Calculated properties

amorphous indium gallium zinc oxide with an atomic ratio of In:Ga:Zn = 1:2:1, O atom (bonded to 3 Ga; 3.87 Å from the defect) at an O vacancy (charge +2; the missing O was bonded to 3 In; nearest metals In at 2.3 Å, In at 2.5 Å, In at 2.7 Å, Ga at 3.3 Å and Ga at 3.9 Å)
functional: r²SCAN
remark: not checked against measurements; a learned potential made the glass; without the cell's charged background, about 0.2 eV higher per unit of positive charge; with the core hole its sign may differ
initial-state O 1s binding-energy shift (relative to its element's mean in the defect-free film): 0.63 eV
initial-state O 1s binding-energy shift (relative to the same atom without the defect): 0.01 eV

amorphous SiO2 slab with an areal density of 4.1 OH per nm², etch step (*O)SiF3 + HF(g) → *OH + SiF4(g) (HF breaking the last Si-O back bond; once the site has reacted with 2 HF), four-coordinate silicon site, initial bond distances 1.56, 1.57 and 1.57 Å to fluorine and 1.60 Å to oxygen, 1.45 nm² cell
functional: transition-state theory on ωB97M-V//r2SCAN+rVV10
remark: r2SCAN+rVV10 missed its lab check on barriers; a lower path may exist; one patch of a glass that a learned potential made; one site of one small amorphous model; the surface is metastable, as it has a lower form
log10 of the rate of crossing the barrier in s⁻¹ (from the gas at 1 Torr, per free site, 25 °C): -11.4
log10 of the rate of crossing the barrier in s⁻¹ (from the gas at 1 Torr, per free site, 250 °C): -5.5
log10 of the rate of crossing the barrier in s⁻¹ (from the gas at 1 Torr, per free site, 600 °C): -2.3
log10 of the rate constant of crossing the barrier in s⁻¹ (from the adsorbed state, 25 °C): -8.0
log10 of the rate constant of crossing the barrier in s⁻¹ (from the adsorbed state, 250 °C): 0.7
log10 of the rate constant of crossing the barrier in s⁻¹ (from the adsorbed state, 600 °C): 5.3

amorphous In-Zn mixed oxide with a molar In-to-Zn ratio of 1:1, O atom (neighbours In at 2.15 Å (which has 5 O), In at 2.25 Å (6 O), In at 2.30 Å (5 O), In at 2.44 Å (6 O); 2.31 Å from the defect) at interstitial H (charge -1; as H on metal; nearest metals In at 1.7 Å, In at 1.9 Å, In at 2.7 Å, In at 2.8 Å and In at 3.4 Å)
functional: r2SCAN ΔSCF
remark: not checked against measurements; a learned potential made the glass; usually not the lowest form at this charge; without the cell's charged background, about 0.2 eV higher per unit of positive charge
core-level O 1s binding-energy shift (relative to its element's mean in the defect-free film): -0.19 eV

Al5Mo [R-3c, No. 167], Mo interstitial
functional: PBEsol
remark: not checked against measurements; its lowest form is Mo on Al's site plus Al interstitial
effective formation energy (stoichiometric crystal at 300 °C): 6.17 eV
binding energy (positive if they attract) (Mo on Al's site and Al interstitial): 0.52 eV

an extra O atom in amorphous Ti35Si22N43, in one cell, at the highest saddle of the easiest endless path, with nearby atoms Si 1.70, Ti 1.98, Ti 2.09 Å away
functional: r²SCAN
remark: a learned potential made the glass; no mode is imaginary here, as the unstable one also moves the host
vibrational frequency of O in the fixed host (lowest of three modes): 146 cm⁻¹
vibrational frequency of O in the fixed host (middle of three modes): 353 cm⁻¹
vibrational frequency of O in the fixed host (highest of three modes): 673 cm⁻¹

CSi [F-43m, No. 216], struck C lattice atom, 184-atom simulation box at 0 K, 4 bonded Si neighbours, impulse along [-0.08 -1 -0.75] at 33° to the direction towards one of them, C atom 3.0 Å forward along the recoil axis and 0.5 Å off it
functional: r2SCAN molecular dynamics
remark: not checked against measurements
energy stored in the relaxed damage (after a recoil of 29.7 eV): 6.41 eV
energy stored in the relaxed damage (after a recoil of 35.7 eV): 11.71 eV

amorphous indium gallium zinc oxide with an atomic ratio of In:Ga:Zn = 1:3:6, O atom (bonded to 2 Ga and 1 Zn; 3.57 Å from the defect) at interstitial H (charge -1; as H on metal; nearest metals Ga at 1.6 Å, Zn at 1.9 Å, Zn at 2.6 Å, Ga at 2.7 Å and Ga at 3.1 Å)
functional: HSE06 on r2SCAN geometries
remark: such values missed their lab check; a learned potential made the glass; usually not the lowest form at this charge
quadrupole coupling C_Q of ¹⁷O: 3.90 MHz

one N atom replacing one O atom in a-InGaZnO4 cooled at a rate of 270 K ps⁻¹, Fermi level at the conduction-band minimum, relative to ½N2 and ½O2
functional: DD-PBE0
remark: a learned potential made the glass; not checked against measurements, and a related check on crystals missed
standard deviation over sites of the formation energy (charge +1): 0.48 eV
standard deviation over sites of the formation energy (charge -1): 0.34 eV